Computed values

According to GGA-PBEsol, In3AlSb3P (space group P3m1) has a calculated bandgap energy of 0.0 eV. According to LDA, C6H6N2O2Te (space group P-1) has an electron band mass of 2.01 mₑ.